First-principles data

compound	case	functional	remark	energy barrier for permeation from the gas phase to the highest saddle point on the most favourable path through the glass [eV]	energy barrier for diffusion along the easiest path through the glass (highest point minus lowest-energy site) [eV]
SiO2 with an amorphous structure	one triplet O2 molecule, passing through one cell's bottleneck ring (7 Si, 7 O), centered 2.25 Å from the nearest glass atom before insertion, nearest contact O···O = 2.52 Å	r2SCAN on r2SCAN+rVV10 geometries	not checked against measurements; a learned potential made the glass; the search can miss sites where the gas takes an electron or reacts	0.70	0.77